DFT results

PBEsol run on hexagonal Nb2GaN (P63/mmc) finished: electronic density of states near the Fermi level (within about 0.2 eV) = 0.418 states/eV per atom, VRH shear modulus G = 91.64 GPa, Hill Young's modulus EH = 236.8 GPa, elastic stiffness coefficient c11 = 283.6 GPa, elastic stiffness coefficient c12 = 96.79 GPa, elastic stiffness coefficient c13 = 173.3 GPa
SevenNet-l3i5 (machine-learned potential) run on Sc4AlInSi4 (P4/m) finished: V/N = 18 Å³ per atom
HISS run on tetragonal Nb2VSi2(100) slab (P4/mbm), film 13.0 angstroms in thickness finished: electronic density of states near the Fermi level (within about 0.2 eV) = 0.236 states/eV per atom
HSE06 run on Rb3TlLa2In2O8 (C2/m) finished: density = 6.466 g cm⁻³, average nearest-neighbor distance ⟨dNN⟩ = 2.440 Å, cell parameter a = 12.17 Å, b-axis lattice constant = 7.135 Å, unit-cell edge length c = 7.619 Å, β angle of the conventional unit cell = 121.7 degrees
optPBE-vdW run on tetragonal Sc5Pd4Zn(110) slab (P4/mmm), film 9.2 angstroms in thickness (remark: doubtful: it includes the strain energy of another functional's geometry) finished: γ_surf = 1.3 J m-2
PET-OMAD-S (machine-learned potential) run on hexagonal Sc8Te (P-62m), neutral B interstitial defect, 27-atom cell, Sc-rich growth conditions finished: defect formation enthalpy ΔHf = 0.0 eV
WC run on Co2FeAl (Fm-3m), Ag substituting for Fe, 1 in 8 finished: electronic density of states near the Fermi level (within about 0.4 eV) = 0.526 states/eV per atom, degree of spin polarisation around EF = -10.93 %, total spin magnetic moment of the cell = 35.67 μ_B, max. atomic spin moment ms = 2.750 μ_B
BEEF-vdW run on tetragonal In2SbBi (P-4m2), Mg-for-In substitution, on 1 of 16 sublattice sites (remark: doubtful: it includes the strain energy of another functional's geometry) finished: substitution energy = -0.2 eV
PET-MAD-S 1.6 (machine-learned potential) run on monoclinic InAl3P3As(010) slab (Cm), film 9.9 angstroms in thickness finished: γ_surf = 0.9 J m-2
MACE-MPA-0 (machine-learned potential) run on cubic TaNbW2 (F-43m), Zr-for-Nb substitution, on 1 of 8 sublattice sites finished: substitution energy = 0.7 eV
r2SCAN run on monoclinic Sr2CaPt6PdB2 (C2/m), Ag-for-Pt substitution, on 1 of 18 sublattice sites finished: substitution energy = 1.5 eV
PBEsol run on monoclinic Cu3ZnF8 (Cm), Ag-for-Cu substitution (site 2 of 3), on 1 of 9 sublattice sites finished: cell parameter a = 13.16 Å, b-axis lattice constant = 3.939 Å, unit-cell edge length c = 6.591 Å, mean dopant–neighbour distance over the 5 closest atoms = 2.180 Å, relative change in volume per atom = 2.450 %